Computed values

C₂Ga₂NbZr₃ (P3m1, #156); PBEsol; C33 240.6 GPa; C44 105.1 GPa; Poisson's ratio (Voigt–Reuss–Hill average) 0.234; longitudinal wave velocity of the polycrystalline aggregate 6.311 km/s; transverse acoustic velocity vT in polycrystalline form 3.721 km/s; elastic-constant Debye temperature TD 488.1 K
NaAuH2 (R-3m); PBEsol; C33 63.18 GPa; C44 10.27 GPa; Poisson's ratio (Voigt–Reuss–Hill average) 0.355; longitudinal wave velocity of the polycrystalline aggregate 2.206 km/s; transverse acoustic velocity vT in polycrystalline form 1.045 km/s; elastic-constant Debye temperature TD 145.3 K
Ge₄Pb (R3m, #160); PBEsol; C33 102.9 GPa; C44 26.40 GPa; Poisson's ratio (Voigt–Reuss–Hill average) 0.273; longitudinal wave velocity of the polycrystalline aggregate 3.821 km/s; transverse acoustic velocity vT in polycrystalline form 2.137 km/s; elastic-constant Debye temperature TD 238.3 K
ClFIY (R3m, #160); rVV10; C33 32.61 GPa; C44 7.65 GPa; Poisson's ratio (Voigt–Reuss–Hill average) 0.298
CdIr₂Sn₂ (P3̄m1, #164); PBEsol; C33 251.9 GPa; C44 56.79 GPa; Poisson's ratio (Voigt–Reuss–Hill average) 0.346; longitudinal wave velocity of the polycrystalline aggregate 4.128 km/s; transverse acoustic velocity vT in polycrystalline form 2.001 km/s; elastic-constant Debye temperature TD 250.2 K
Al₄CuNi₃ (P4/mmm, #123); PBEsol; C33 197.3 GPa; C44 121.2 GPa; Poisson's ratio (Voigt–Reuss–Hill average) 0.310; longitudinal wave velocity of the polycrystalline aggregate 6.527 km/s; transverse acoustic velocity vT in polycrystalline form 3.425 km/s; elastic-constant Debye temperature TD 498.2 K
GeNiPt (P4/nmm, #129); PBEsol; C33 351.6 GPa; C44 22.96 GPa; unscreened plasma energy averaged over polarisation directions 3.471 eV; in-plane Drude plasma frequency 3.630 eV; ħω_p,c 3.128 eV; ρ × λ (directional average) 28.90 10⁻¹⁶ Ω m²
CuFeS (P4/nmm, #129); HSE06; C33 29.08 GPa; C44 4.42 GPa; Poisson's ratio (Voigt–Reuss–Hill average) 0.253
Ir₃O₈Ti (R3̄, #148); PBEsol; C33 490.1 GPa; C44 143.8 GPa; Poisson's ratio (Voigt–Reuss–Hill average) 0.300; longitudinal wave velocity of the polycrystalline aggregate 6.742 km/s; transverse acoustic velocity vT in polycrystalline form 3.603 km/s; elastic-constant Debye temperature TD 564.5 K
Mg2Y2ZnAu3 (I4mm); HSE06; C33 116.6 GPa; C44 38.36 GPa; Poisson's ratio (Voigt–Reuss–Hill average) 0.287; longitudinal wave velocity of the polycrystalline aggregate 3.668 km/s; transverse acoustic velocity vT in polycrystalline form 2.005 km/s; elastic-constant Debye temperature TD 243.0 K
Pt₃Ru₅ (P6̄m2, #187); PBEsol; C33 518.0 GPa; C44 50.44 GPa; Poisson's ratio (Voigt–Reuss–Hill average) 0.352; longitudinal wave velocity of the polycrystalline aggregate 5.312 km/s; transverse acoustic velocity vT in polycrystalline form 2.541 km/s; elastic-constant Debye temperature TD 352.9 K
Ca₂MgSi₃ (R3̄m, #166); HSE06; C33 184.0 GPa; C44 35.29 GPa; Poisson's ratio (Voigt–Reuss–Hill average) 0.190; longitudinal wave velocity of the polycrystalline aggregate 6.814 km/s; transverse acoustic velocity vT in polycrystalline form 4.215 km/s; elastic-constant Debye temperature TD 509.1 K
AsCuSeSn (R3m, #160); PBEsol; C33 116.3 GPa; C44 20.05 GPa; Poisson's ratio (Voigt–Reuss–Hill average) 0.325; longitudinal wave velocity of the polycrystalline aggregate 4.064 km/s; transverse acoustic velocity vT in polycrystalline form 2.069 km/s; elastic-constant Debye temperature TD 239.8 K
BiCa₂K₂Sb (P4mm, #99); HSE06; C33 31.13 GPa; C44 6.55 GPa; Poisson's ratio (Voigt–Reuss–Hill average) 0.279; longitudinal wave velocity of the polycrystalline aggregate 3.067 km/s; transverse acoustic velocity vT in polycrystalline form 1.700 km/s; elastic-constant Debye temperature TD 164.6 K
Ga₄MgV₂ (I4/mmm, #139); PBEsol; C33 225.0 GPa; C44 75.28 GPa; Poisson's ratio (Voigt–Reuss–Hill average) 0.305
Bi₂PY₃ (P3̄m1, #164); HSE06; C33 112.5 GPa; C44 55.82 GPa; Poisson's ratio (Voigt–Reuss–Hill average) 0.247; longitudinal wave velocity of the polycrystalline aggregate 4.170 km/s; transverse acoustic velocity vT in polycrystalline form 2.416 km/s; elastic-constant Debye temperature TD 262.6 K
Br₅Fr₂MoO (I4mm, #107); PBEsol; C33 16.79 GPa; C44 6.93 GPa; maximum spin magnetic moment on a single atom 0.434 μ_B; Poisson's ratio (Voigt–Reuss–Hill average) 0.271; longitudinal wave velocity of the polycrystalline aggregate 1.838 km/s; transverse acoustic velocity vT in polycrystalline form 1.031 km/s
BiCaMg (I4/mmm, #139); BEEF-vdW; C33 71.27 GPa; C44 16.92 GPa; Poisson's ratio (Voigt–Reuss–Hill average) 0.240; longitudinal wave velocity of the polycrystalline aggregate 3.553 km/s; transverse acoustic velocity vT in polycrystalline form 2.077 km/s; elastic-constant Debye temperature TD 222.4 K
In2Al2NSb3 (P-4m2); HSE06; C33 86.35 GPa; C44 35.28 GPa; Poisson's ratio (Voigt–Reuss–Hill average) 0.292; theoretical Vickers hardness (Hv, empirical model) 4.590 GPa; longitudinal wave velocity of the polycrystalline aggregate 4.456 km/s; transverse acoustic velocity vT in polycrystalline form 2.413 km/s
F₆SrTi (R3̄, #148); PBEsol; C33 59.78 GPa; C44 44.27 GPa; Poisson's ratio (Voigt–Reuss–Hill average) 0.327; longitudinal wave velocity of the polycrystalline aggregate 5.382 km/s; transverse acoustic velocity vT in polycrystalline form 2.730 km/s; elastic-constant Debye temperature TD 338.5 K
ScGe2NbO8 (I-4); CAM-B3LYP; C33 295.4 GPa; C44 69.83 GPa; Poisson's ratio (Voigt–Reuss–Hill average) 0.316; longitudinal wave velocity of the polycrystalline aggregate 7.910 km/s; transverse acoustic velocity vT in polycrystalline form 4.103 km/s; elastic-constant Debye temperature TD 635.0 K
AgCaSi₂Zn (I4̄m2, #119); PBEsol; C33 174.4 GPa; C44 58.14 GPa; unscreened plasma energy averaged over polarisation directions 4.820 eV; in-plane Drude plasma frequency 5.004 eV; ħω_p,c 4.430 eV; ρ × λ (directional average) 19.19 10⁻¹⁶ Ω m²
CoCuNiSn₂ (P3m1, #156); HSE06; C33 242.5 GPa; C44 53.33 GPa; Poisson's ratio (Voigt–Reuss–Hill average) 0.306; longitudinal wave velocity of the polycrystalline aggregate 4.906 km/s; transverse acoustic velocity vT in polycrystalline form 2.595 km/s; elastic-constant Debye temperature TD 346.4 K
InMgNSc₂ (P4/mmm, #123); PBEsol; C33 154.0 GPa; C44 90.26 GPa; in-plane Drude plasma frequency 1.589 eV; ρ × λ (directional average) 82.23 10⁻¹⁶ Ω m²; basal-plane ρλ 66.31 10⁻¹⁶ Ω m²; Poisson's ratio (Voigt–Reuss–Hill average) 0.192
BaCaPb₂Zn₂ (P3̄m1, #164); HSEsol; C33 45.35 GPa; C44 32.54 GPa; Poisson's ratio (Voigt–Reuss–Hill average) 0.200; longitudinal wave velocity of the polycrystalline aggregate 3.331 km/s; transverse acoustic velocity vT in polycrystalline form 2.040 km/s; elastic-constant Debye temperature TD 221.7 K
F₆PbSr (R3̄, #148); SG4; C33 21.73 GPa; C44 13.91 GPa; Poisson's ratio (Voigt–Reuss–Hill average) 0.059; longitudinal wave velocity of the polycrystalline aggregate 2.191 km/s; transverse acoustic velocity vT in polycrystalline form 1.500 km/s; elastic-constant Debye temperature TD 174.3 K
Cs₂I₄Mg (I4/mmm, #139); PBEsol; C33 26.14 GPa; C44 1.90 GPa; Poisson's ratio (Voigt–Reuss–Hill average) 0.337; longitudinal wave velocity of the polycrystalline aggregate 2.169 km/s; transverse acoustic velocity vT in polycrystalline form 1.075 km/s; elastic-constant Debye temperature TD 101.2 K
CaMg2P2O8 (R-3); PBEsol; C33 80.18 GPa; C44 45.45 GPa; Poisson's ratio (Voigt–Reuss–Hill average) 0.258; longitudinal wave velocity of the polycrystalline aggregate 6.679 km/s; transverse acoustic velocity vT in polycrystalline form 3.815 km/s; elastic-constant Debye temperature TD 574.2 K
Al₃Ir₂PdTi₃ (P6̄2m, #189); PBEsol; C33 243.9 GPa; C44 96.29 GPa; Poisson's ratio (Voigt–Reuss–Hill average) 0.299; longitudinal wave velocity of the polycrystalline aggregate 5.769 km/s; transverse acoustic velocity vT in polycrystalline form 3.088 km/s; elastic-constant Debye temperature TD 415.9 K
BaGa₃Pt (I4mm, #107); PBEsol; C33 116.7 GPa; C44 37.47 GPa; unscreened plasma energy averaged over polarisation directions 5.029 eV; in-plane Drude plasma frequency 5.478 eV; ħω_p,c 3.980 eV; ρ × λ (directional average) 13.10 10⁻¹⁶ Ω m²
AlLuO₆Y₂ (R3̄, #148); PBEsol; C33 219.3 GPa; C44 54.16 GPa; Poisson's ratio (Voigt–Reuss–Hill average) 0.279; longitudinal wave velocity of the polycrystalline aggregate 6.084 km/s; transverse acoustic velocity vT in polycrystalline form 3.369 km/s; elastic-constant Debye temperature TD 488.0 K
Al₂Ga₂N₃P (P3m1, #156); PBEsol; C33 294.4 GPa; C44 58.50 GPa; Poisson's ratio (Voigt–Reuss–Hill average) 0.295; theoretical Vickers hardness (Hv, empirical model) 10.46 GPa; longitudinal wave velocity of the polycrystalline aggregate 7.496 km/s; transverse acoustic velocity vT in polycrystalline form 4.039 km/s